When Ta(NH2)(HF)F adsorbed on N-terminated ε-TaN(10-11) is calculated with rev-vdW-DF2, the shortest bond from adsorbate Ta to surface N is 1.99 Å, the shortest bond from adsorbate Ta to surface Ta is 2.79 Å, the shortest bond from adsorbate N to surface Ta is 2.17 Å, the longest Ta-F bond length within the adsorbate is 2.38 Å, the F-H bond length within the adsorbate is 1.04 Å and the Ta-N bond length within the adsorbate is 2.17 Å.